r²SCAN predicts that O$_4$VW [I-4m2] (remark: doubtful: it includes the strain energy of another functional's geometry) has a heat of formation of -2.26 eV per atom.